Computed values

Within optB88-vdW//r²SCAN+rVV10, the reaction O-[C3H9Si]* + Hf(NMe2)4 → O-Hf(NMe2)3* + [C3H9Si]NMe2 (Hf(NMe2)4 = tetrakis(dimethylamido)hafnium) at a full inhibitor layer of (dimethylamino)trimethylsilane (bound by SiMe3(NMe2) + H* → SiC3H9* + C2H7N; 2.7 per nm²), less one molecule per cell, on amorphous MoO3 with 4.1 × 10¹⁴ OH/cm² (model of Mo native oxide) (1.46 nm² surface unit cell) (remark: not checked against measurements; may be too low, as electrons probably enter the slab's coarsely sampled conduction band; one patch of a glass that a learned potential made) is found to have a reaction energy (from the separated reactants to the adsorbed products) of -0.64 eV.
Within LAK on r²SCAN geometries, a Ga atom (bonded to 4 O at 1.83 to 1.86 Å) in amorphous In-Ga-Zn oxide (In:Ga:Zn = 2:2:1) (defect-free, quenched sample 1) (remark: such values missed their lab check; a learned potential made the glass) is found to have a quadrupole coupling C_Q of ⁷¹Ga of -13.3 MHz.
Within ωB97M-V//ωB97X-D3(BJ), the gas-phase dissociation TaCl4(OiPr)⁺ → TaCl4⁺ + OiPr (remark: not checked against measurements) is found to have a dissociation energy at 0 K of 1.74 eV.
Within LDA, the P21/c monoclinic phase of Hf0.5Zr0.5O2 with In dopants on 12.5% of cation sites and Ta co-dopants on 12.5% (fully relaxed Hf12Zr12In4Ta4O64 supercell, one special quasi-random structure) (remark: not checked against measurements) is found to have an energy relative to the polar Pca21 phase of -33.0 meV per formula unit.
Within PBEsol + defect scattering theory, a substitutional cadmium atom in Mo in Im-3m, No. 229 is found to have a residual resistivity in the dilute limit of 5.67 μΩ cm per at.%.
the aqueous cleavage of the Si-N bond of SiH3-NHSiH3 (a cluster model of hydrogen-rich nitride or polysilazane) by HF2⁻ (3 further explicit waters, etchant at 1 mol/L, associative path) was studied in B3LYP-D4/C-PCM (remark: this method missed its lab check; ωB97M-V's Si-N barriers are far below those from measured etch rates), where its Gibbs energy rise at 25 °C (between the two points that set ωB97M-V's barrier) equals 58.0 kJ/mol.
Pca2₁ HfO2 with 6.25% B on cation sites, compensated by vacancies on 1.56% of O sites (fully relaxed Hf30B2O63 supercell, one special quasi-random structure) was studied in r²SCAN+rVV10 (remark: not checked against measurements), where its lattice constant a equals 5.219 Å, its lattice constant b equals 5.047 Å and its lattice constant c equals 5.024 Å.
An In atom (bonded to 5 O and 1 H; to 5 O without the defect; 2.06 Å from the defect) at interstitial H (charge -1; as H on metal; nearest metals Zn at 1.6 Å, In at 2.1 Å, Ga at 2.3 Å, Ga at 2.9 Å and Ga at 3.0 Å) in InGaZnO4 quenched into the amorphous state at 270 K ps⁻¹ was studied in LAK on r²SCAN geometries (remark: such values missed their lab check, which had only other elements; a learned potential made the glass; usually not the lowest form at this charge; the sign means little, as η is near 1), where its quadrupole coupling C_Q of ¹¹⁵In equals 123 MHz.
Within HSE06 ΔSCF on r²SCAN geometries, an O atom (neighbours Zn at 2.02 Å (which has 4 O), Zn at 2.04 Å (5 O), In at 2.09 Å (5 O), In at 2.25 Å (6 O); 3.93 Å from the defect) at interstitial H (charge -1; as H on metal; nearest metals In at 1.8 Å, Ga at 2.3 Å, Ga at 2.7 Å, Zn at 2.8 Å and Zn at 3.0 Å) in amorphous indium gallium zinc oxide with an atomic ratio of In:Ga:Zn = 4:2:3 (remark: not checked against measurements; a learned potential made the glass; usually not the lowest form at this charge; without the cell's charged background, about 0.2 eV higher per unit of positive charge) is found to have a core-level O 1s binding-energy shift (relative to its element's mean in the defect-free film) of -0.33 eV.
(CH3)3CNH2 adsorbed on Ru(0001) precovered with 2.5 acac per nm² (1.59 nm² cell, acac: acetylacetonate) was studied in RPBE//rev-vdW-DF2 (remark: the same calculation in rev-vdW-DF2 missed its lab check on clean surfaces; the clean surface's cell may differ in width), where its change in adsorption energy from the clean surface (positive if weaker) equals 1.34 eV.
Within HSE06, the germanium vacancy in zinc-blende SiGe in F-43m, No. 216 (an ordered alloy, charge -1, spin 1/2, about Cs symmetry, nucleus: Ge with 4 Si at 2.40 to 2.46 Å, 2.46 Å from the atom with the most spin) (remark: a lower, rearranged state exists; the state is in doubt; the ground state is unsure; the isotropic part lacks core polarization) is found to have an isotropic ⁷³Ge hyperfine coupling a of -20.3 MHz and an axial ⁷³Ge hyperfine coupling b (A∥ = a + 2b) of -2.78 MHz.
Within HSE06 on r²SCAN geometries, ZnO (space group P6_3mc) doped with 8.8×10²⁰ cm⁻³ of Sb replacing 2.08% of the Zn atoms (periodic doping, neutral charge state, lattice vectors held at pristine r2SCAN values, 3m symmetry at the dopant, SOC off) (remark: not checked against measurements; another form is close in energy, and other methods may prefer it) is found to have a calculated mean energy of the impurity band in the gap (above the valence band edge) of 0.57 eV, a calculated bottom of the impurity band in the gap (above the valence band edge) of 0.50 eV, a calculated top of the impurity band in the gap (above the valence band edge) of 0.59 eV, a filling of the impurity band in the gap of 100 %, a share on Sb of the impurity band in the gap of 24 % and a share on Sb's neighbors of the impurity band in the gap of 51 %.